First-principles data

Compound & Case & Method & Remark & Result \\
\hline
reaction Mo(CH2CHCH2)Cp(CO)2* → MoCp(CO)2* + CH2CHCH2* on Mo(110) precovered with 1.1 (Cp) per nm² & in-plane cell area 1.75 nm² & r2SCAN+rVV10//rev-vdW-DF2 & the same calculation in rev-vdW-DF2 missed its lab check on clean surfaces' barriers; it may split as it lands; the saddle has no imaginary mode on a rigid slab & activation barrier relative to the adsorbed reactant 0.12 eV \\
the reaction cyclo[C(CHCH3)CHCHCHCH]* → cyclo[C(CHCH2)CHCHCHCH]* + H* on Ru(10-11) & - & rev-vdW-DF2 & this method missed its lab check & activation barrier relative to the adsorbed reactant 0.32 eV; apparent activation barrier, referenced to the gas-phase reactant -3.66 eV \\
reaction Si(CH3)(OC(CH3)(CHC(CH3)(O)))* → acac* + SiCH3* on Cu(111) & acac: acetylacetonate & r2SCAN+rVV10//rev-vdW-DF2 & the same calculation in rev-vdW-DF2 missed its lab check & activation barrier relative to the adsorbed reactant 0.61 eV \\
the reaction AlH2(N(CH3)3)* → AlH2* + N(CH3)3* on Al/Sc-terminated Al3Sc(111) & - & r2SCAN+rVV10//rev-vdW-DF2 & the same calculation in rev-vdW-DF2 missed its lab check & activation barrier relative to the adsorbed reactant 0.75 eV \\
the reaction CHCCHCO* → CHCCH* + CO* on Rh(111) & - & optB88-vdW//rev-vdW-DF2 & the same calculation in rev-vdW-DF2 missed its lab check & activation barrier relative to the adsorbed reactant 0.70 eV; apparent activation barrier, referenced to the gas-phase reactant -3.20 eV \\
Br loss from adsorbed Mo(NH₂)Br to give Mo(NH₂)* and Br* on β-Mo₂N(001) with Mo/N termination & - & optB88-vdW//rev-vdW-DF2 & the same calculation in rev-vdW-DF2 missed its lab check; the program warned about an electronic state & activation barrier relative to the adsorbed reactant 0.60 eV \\
COH* → OH* + C* on Ru/Si-terminated RuSi(110) (CsCl structure) & - & r2SCAN+rVV10//rev-vdW-DF2 & the same calculation in rev-vdW-DF2 missed its lab check; the surface itself rearranges & activation barrier relative to the adsorbed reactant 1.14 eV \\
AlH₂F(a) → AlH₂(a) + F(a) on the W(110) facet & - & rev-vdW-DF2 & this method missed its lab check & activation barrier relative to the adsorbed reactant 1.19 eV; apparent activation barrier, referenced to the gas-phase reactant -2.10 eV \\
AlHF(a) → AlH(a) + F(a) on IrAl(110)-Al/Ir & - & optB88-vdW//rev-vdW-DF2 & the same calculation in rev-vdW-DF2 missed its lab check; a bond is so stretched that an adsorbate may be little more than its pieces & activation barrier relative to the adsorbed reactant 1.50 eV \\
Ta(CH₃O)₃(NH₂)* → Ta(CH₃OH)(CH₃O)₂(NH)* on the N-terminated ε-TaN(10-11) surface & - & r2SCAN+rVV10//rev-vdW-DF2 & the same calculation in rev-vdW-DF2 missed its lab check & activation barrier relative to the adsorbed reactant 1.22 eV \\
reaction Al(EtCp)(CH3)2* → Al(CH3)2* + (EtCp)* on Al-terminated RuAl(100) & - & r2SCAN+rVV10//rev-vdW-DF2 & the same calculation in rev-vdW-DF2 missed its lab check & activation barrier relative to the adsorbed reactant 0.58 eV; apparent activation barrier, referenced to the gas-phase reactant -1.16 eV \\
CH₂C(O)CHCHCHCH(a) → CHCHCHCHC(CH)O(a) + H(a) on the Ir(211) facet & - & rev-vdW-DF2 & this method missed its lab check & activation barrier relative to the adsorbed reactant 0.63 eV \\
SiHCl₂(a) → SiHCl(a) + Cl(a) on CoSi(100)-Co/Si & - & rev-vdW-DF2 & this method missed its lab check & activation barrier relative to the adsorbed reactant 0.19 eV \\
dissociation step *CCCCC → *CCCC + *C on the (111) facet of NiSi terminated by both Ni and Si & - & RPBE//rev-vdW-DF2 & the surface itself rearranges & activation barrier relative to the adsorbed reactant 1.98 eV \\
the reaction TiI* → Ti* + I* on Si-terminated C49-TiSi2(021) (axes a < c < b) & - & r2SCAN+rVV10//rev-vdW-DF2 & the same calculation in rev-vdW-DF2 missed its lab check; the surface itself rearranges & activation barrier relative to the adsorbed reactant 0.85 eV \\
surface reaction SiCl₂F(a) → SiClF(a) + Cl(a) on the Si termination of hexagonal MoSi₂(10-11) & - & rev-vdW-DF2 & this method missed its lab check; the saddle has no imaginary mode on a rigid slab & activation barrier relative to the adsorbed reactant 0.08 eV \\
SiH₂OC(CH₃)(CHC(CH₃)(O))(ads) → SiHOC(CH₃)(CHC(CH₃)(O))(ads) + H(ads) on Ni(111) & - & optB88-vdW//rev-vdW-DF2 & the same calculation in rev-vdW-DF2 missed its lab check & activation barrier relative to the adsorbed reactant 0.02 eV \\
breakdown of COOH already adsorbed on Al/Co-terminated CoAl(110) into CO* and OH* & - & optB88-vdW//rev-vdW-DF2 & the same calculation in rev-vdW-DF2 missed its lab check & activation barrier relative to the adsorbed reactant 0.45 eV \\
CH₃NH(a) → CH₃N(a) + H(a) on RhAl(110)-Al/Rh & - & RPBE//rev-vdW-DF2 & - & activation barrier relative to the adsorbed reactant 0.91 eV \\
decomposition of *Al(CH₃)₂Cl to *Al(CH₃)Cl and *CH₃ over Al-terminated θ-CuAl₂(001) already covered by 21.9 Cu adatoms per nm² & in-plane cell area 1.46 nm² & optB88-vdW//rev-vdW-DF2 & the same calculation in rev-vdW-DF2 missed its lab check on clean surfaces' barriers; the surface itself rearranges; the layer rearranges into a lower form than its reference; an adsorbed state may be short-lived; it may split as it lands; the layer has a lower arrangement that the search missed; the barrier may be too high, as the path starts above the reactants' lowest state; counts from the reactant's rearranged layer; the top may be too high, as its layer is in a higher form than the reactant's; the layer is metastable & activation barrier relative to the adsorbed reactant 0.86 eV \\
the reaction CH3NCH2* → CH3NCH* + H* on Si-terminated IrSi(011) (axes b < a < c) & - & optB88-vdW//rev-vdW-DF2 & the same calculation in rev-vdW-DF2 missed its lab check & activation barrier relative to the adsorbed reactant 0.39 eV; apparent activation barrier, referenced to the gas-phase reactant -1.25 eV \\
CH₃Cl(a) → CH₃(a) + Cl(a) on NiAl(110)-Al/Ni & - & RPBE//rev-vdW-DF2 & the reactant is unbound in this method, so this means little & activation barrier relative to the adsorbed reactant 0.95 eV \\
splitting of adsorbed CO into adsorbed carbon and adsorbed O on Si-terminated NiSi₂(111) & - & RPBE//rev-vdW-DF2 & - & activation barrier relative to the adsorbed reactant 1.74 eV; apparent activation barrier, referenced to the gas-phase reactant 1.77 eV \\